Calculated properties

## LaBi(BO3)2 (P21/m)
PBE results
formation energy: -2.44 eV per atom

## orthorhombic Fe2RbTe3 (Cmcm, No. 63)
PBE results
net magnetic moment: 0.00 μB per atom

## tetragonal TiKH5 (P4/n, No. 85)
PBE results
theoretical band gap: 1.72 eV

## Tl5Te3 (I4/mcm)
r2SCAN results
density: 8.87 g/cm³
energy above competing phases: -12 meV/atom
cohesive energy: 2.50 eV/atom
states at Fermi level: 0.324 per eV per atom
experiment: density 9.29 g/cm³ (Cr5B3 type, X-ray density, X-ray diffraction)

## triclinic RhCo3Sr4O12 (P1, No. 1)
r²SCAN+U results
theoretical least direct gap: 0.21 eV

## K2CoSnO4 (I-4)
r²SCAN+U results
density: 4.04 g/cm³
energy above competing phases: 27 meV/atom

## hexagonal ZrRbS2 (P63/mmc, No. 194)
r2SCAN results
volume: 23.7 Å³ per atom

## hexagonal PbRhLa (P-62m, No. 189)
r2SCAN results
volume: 24.0 Å³ per atom

## hexagonal Al5PdGd3 (P-62m, No. 189)
the learned potential PET-OMATPES, at its own relaxed structure and not DFT's results
volume in a learned potential, at its own relaxed structure: 20.95 Å³ per atom
formation energy in a learned potential, at its own relaxed structures: -0.644 eV per atom
energy above rivals in a learned potential, at its own relaxed structures: 33 meV per atom

## lanarkite (Pb2O5S)
r2SCAN results
density: 6.95 g/cm³
cohesive energy: 4.37 eV/atom
experiment: density 6.92 g/cm³ (lanarkite, given as specific gravity)

## tetragonal GaZnHf2 (I4/mmm, No. 139)
PBE results
bulk modulus: 111 GPa

## monoclinic SrRaCs2I6 (P21/c, No. 14)
HSE06 results
theoretical least direct gap: 4.97 eV